DFT results

Calculations on interstitial N next to interstitial O in 4H-SiC (P63mc) (4H polytype, charge +2, spin 1/2, about Cs symmetry, nucleus: C with 1 N at 1.39 Å and 3 Si at 1.85 to 1.97 Å, 1.39 Å from the atom with the most spin) with HSE06 hybrid DFT yield an isotropic ¹³C hyperfine coupling a of -11.1 MHz, an axial ¹³C hyperfine coupling b (A∥ = a + 2b) of 11.7 MHz, a net spin on the atom (in its Voronoi cell) of 0.110 electrons and a net p spin on the atom (in its PAW sphere) of 0.050 electrons.
Calculations on a vacancy in diamond (carbon) (charge +1, spin 1/2, about C2v symmetry, nucleus: C with 3 C at 1.49 Å, 2.72 Å from the atom with the most spin, mean of 2 alike) with r2SCAN on HSE06 geometries (remark: in a test radical the isotropic part was over 25% off the all-electron value) yield an isotropic ¹³C hyperfine coupling a of -39.1 MHz and an axial ¹³C hyperfine coupling b (A∥ = a + 2b) of -14.2 MHz.